First-principles data

We ran DFT-r2SCAN on WGeO₄ (#52) (+1% (010) biaxial strain) (remark: doubtful) and found that its harmonic average of the effective mass of holes over crystal directions is 3.332 m₀.
We ran DFT-r2SCAN on the Ni-In compound NiIn₃ (#71) (remark: doubtful: it includes the strain energy of another functional's geometry) and found that its enthalpy of formation is -0.07 eV atom⁻¹.
We ran PBE+D3(BJ) on ZrVS2Te2 (P3m1) and found that its net magnetization is 0.04 μ_B/atom.
We ran DFT-r2SCAN on the tin telluride SnTe (#225) (lattice fixed to that of GeTe) (remark: doubtful) and found that its mean density of states in a window of roughly ±0.2 eV centred on EF is 0.078 states/eV per atom.